When a neutral Ru vacancy in Ba3Ru2ZnO9 in P-3m1 (30-atom cell) is calculated with WC, the near-Fermi-level density of states (DOS, window half-width ≈ 0.4 eV) is 0.649 states/eV per atom.
When a Zn atom occupying a Mg lattice site in Mg3La3Au2In in P31m, trigonal (1 in every 9 substituted) is calculated with HISS, the near-Fermi-level density of states (DOS, window half-width ≈ 0.4 eV) is 0.599 states/eV per atom.
We ran optB88-vdW on ordered PtSe1.2Te0.8 in P-3m1, trigonal and found that its near-Fermi-level density of states (DOS, window half-width ≈ 0.4 eV) is 0.354 states/eV per atom.
When Hf2Zr2N3 in Cm, monoclinic is calculated with DFT-PBEsol, the near-Fermi-level density of states (DOS, window half-width ≈ 0.4 eV) is 0.438 states/eV per atom.
We ran DFT-PBEsol on Fe6Pt5Ni in Immm, orthorhombic and found that its near-Fermi-level density of states (DOS, window half-width ≈ 0.4 eV) is 0.784 states/eV per atom, its spin polarization ratio near the Fermi energy is -27.40 %, its modulus of rigidity (Hill average) is 106.7 GPa, its Young's modulus (Voigt–Reuss–Hill average) is 277.2 GPa, its largest on-site spin moment is 2.855 Bohr magnetons and its Poisson's ratio from the Hill-averaged bulk and shear moduli is 0.299.
When Hg2Sn4TeSSe4 in Cmmm, orthorhombic is calculated with DFT-PBEsol, the near-Fermi-level density of states (DOS, window half-width ≈ 0.4 eV) is 0.324 states/eV per atom.
When a Mo atom occupying a Pt lattice site in A15 Nb3Pt in Pm-3n, cubic (1 in every 8 substituted) is calculated with DFT-HSE06, the near-Fermi-level density of states (DOS, window half-width ≈ 0.4 eV) is 0.743 states/eV per atom.
We ran optB88-vdW on SrAuSi in P3m1 and found that its near-Fermi-level density of states (DOS, window half-width ≈ 0.4 eV) is 0.560 states/eV per atom.
When a B atom occupying a S lattice site (site 3 of 3) in Sc6GeS5 in C2/m, monoclinic (1 in every 20 substituted) is calculated with DFT-PBEsol, the near-Fermi-level density of states (DOS, window half-width ≈ 0.4 eV) is 0.388 states/eV per atom.
When a vanadium atom occupying a Zr lattice site in ZrPdAg in P4/nmm, tetragonal (1 in every 8 substituted) is calculated with DFT-r2SCAN, the near-Fermi-level density of states (DOS, window half-width ≈ 0.4 eV) is 0.537 states/eV per atom.
When a neutral O-site vacancy (next to 1 Nb and 2 Ti) in HfNbTi2O8 in Immm, orthorhombic (36-atom supercell) is calculated with DFT-r2SCAN, the near-Fermi-level density of states (DOS, window half-width ≈ 0.4 eV) is 0.318 states/eV per atom, the spin polarization ratio near the Fermi energy is 54.19 %, the net μ_spin per cell is 2.996 Bohr magnetons and the largest on-site spin moment is 0.326 Bohr magnetons.
When CaCuZnAl in R3m is calculated with DFT (LDA), the near-Fermi-level density of states (DOS, window half-width ≈ 0.4 eV) is 0.423 states/eV per atom.